DFT results

r²SCAN predicts that Cs2HfBr5I (I4mm, no. 107) (+2% [110] uniaxial strain, lateral dimensions fixed) has a mean distance to the closest neighbouring atom of 2.940 angstrom, a minimum first-shell distance around Hf of 2.609 angstrom and a distance from Hf to its farthest first-shell neighbor of 2.878 angstrom.
GGA-PBEsol gives Mo3Ag2Cu3 (Amm2, no. 38) (cell parameters taken from Mo3Rh2Cu3) a mean distance to the closest neighbouring atom of 2.575 angstrom and an average of the 12 shortest interatomic distances from the Ag site of 2.696 angstrom.
r²SCAN gives TeSe3O12 (P2, no. 3) ([001]–[010] shear strain: +3%) a mean distance to the closest neighbouring atom of 1.803 angstrom, a minimum first-shell distance around Se of 1.766 angstrom and a distance from Se to its farthest first-shell neighbor of 1.887 angstrom.
HSE gives Ba2ZrGeO6 (P4/mmm, no. 123) (cell parameters taken from Ba2ZrSnO6) a mean distance to the closest neighbouring atom of 2.176 angstrom and an average of the 6 shortest interatomic distances from the Ge site of 2.021 angstrom.
r²SCAN predicts that InGa3P3Sb (R3m, no. 160) (cell parameters taken from InAl3P3Sb) has a mean distance to the closest neighbouring atom of 2.430 angstrom and an average of the 4 shortest interatomic distances from the Ga site of 2.483 angstrom.
r²SCAN predicts that YTaAs (I4/mmm, no. 139) (under biaxial strain of +2.25% in the (001) plane, other dimensions fixed) has a mean distance to the closest neighbouring atom of 2.867 angstrom, a minimum first-shell distance around Y of 2.974 angstrom and a distance from Y to its farthest first-shell neighbor of 3.086 angstrom.
r²SCAN gives W3NbC2N2 (Pmm2, no. 25) (cell parameters taken from Ta3NbC2N2) a mean distance to the closest neighbouring atom of 2.221 angstrom and an average of the 6 shortest interatomic distances from the W site of 2.232 angstrom.
HSE gives SrPtO3 (P63mc, no. 186) (cell parameters taken from SrNiO3) a mean distance to the closest neighbouring atom of 2.125 angstrom and an average of the 6 shortest interatomic distances from the Pt site of 1.981 angstrom.
r²SCAN gives Cu3Au-type Au3Li (cell parameters taken from Au3Cu) a mean distance to the closest neighbouring atom of 2.836 angstrom and an average of the 12 shortest interatomic distances from the Li site of 2.836 angstrom.
r²SCAN+D3(BJ) gives VZnBr4 (C2/m, no. 12) (cell parameters taken from VCdBr4) a mean distance to the closest neighbouring atom of 2.661 angstrom and an average of the 6 shortest interatomic distances from the Zn site of 2.661 angstrom.
r²SCAN predicts that ScPd2Ag (P4/mmm, no. 123) (cell parameters taken from ScPd2Cu) has a mean distance to the closest neighbouring atom of 2.731 angstrom and an average of the 12 shortest interatomic distances from the Ag site of 2.769 angstrom.
HSE predicts that Au2Ga2S3Se (C2, no. 5) (cell parameters taken from Ag2Ga2S3Se) has a mean distance to the closest neighbouring atom of 2.338 angstrom and an average of the 4 shortest interatomic distances from the Au site of 2.666 angstrom.
r²SCAN predicts that Na2AgAsSe4 (I-4, no. 82) (cell parameters taken from Na2AgAsS4) has a mean distance to the closest neighbouring atom of 2.488 angstrom and an average distance from the Se site to the atoms in its nearest-neighbour shell of 2.309 angstrom.
r²SCAN gives Ti2As (P4/nmm, no. 129) (cell parameters taken from Sc2As) a mean distance to the closest neighbouring atom of 2.810 angstrom and an average distance from the Ti site to the atoms in its nearest-neighbour shell of 2.844 angstrom.
r²SCAN gives half-Heusler niobium iron antimonide (under biaxial strain of -3% in the (001) plane, other dimensions fixed) a mean distance to the closest neighbouring atom of 2.514 angstrom, a minimum first-shell distance around Nb of 2.514 angstrom and a distance from Nb to its farthest first-shell neighbor of 2.514 angstrom.
r²SCAN predicts that barium hexafluoroplumbate (R-3m, no. 166) (cell parameters taken from BaSnF6) has a mean distance to the closest neighbouring atom of 2.148 angstrom and an average of the 6 shortest interatomic distances from the Pb site of 2.063 angstrom.